Task: estimate the rev-vdW-DF2 result for Ru(PhEt)(chd) adsorbed on Ru(0001) (PhEt: ethylbenzene, chd: 1,3-cyclohexadiene).
Answer: ΔE_ZPE upon adsorption -0.11 eV, total net Bader charge summed over the adsorbate atoms -0.07 e, ΔΦ_ads at an area of 1.59 nm² per adsorbate -1.28 eV and highest unscaled harmonic adsorbate frequency ω_max 3079 cm-1